CuNi4La2Si3 (P-4m2), -1% equibiaxial strain in (110)
functional: GGA-PBEsol
average volume per atom: 15.6 Å³/atom

Mg4CdS3Te2 (Imm2)
functional: r²SCAN
average volume per atom: 27.0 Å³/atom

ordered Si0.5Ge0.5O2 (Cmmm)
functional: r²SCAN
average volume per atom: 8.6 Å³/atom

Al3CoPtRu (P4mm), +3% equibiaxial strain in (001)
functional: PET-OMat-S (machine-learned potential)
average volume per atom: 13.8 Å³/atom